Calculated properties

Calculations on trigonal Ta2WVTe8 (space group P3m1) ((0001)-plane biaxial strain: +1.6%) with HSE06 hybrid DFT yield a calculated energy band gap of 0.00 eV.
Calculations on Ga2CrTeO8 (space group Cmmm) (+2.4% biaxial strain in the (001) plane) with PBEsol+U yield a calculated energy band gap of 0.76 eV.